CuAuAg3 in No. 15; DFT-r2SCAN (remark: doubtful: the cell and its end members may not have kept one structure); E_mix (ref. Au2Ag3 and Cu2Ag3, both Immm): -2.262 meV atom⁻¹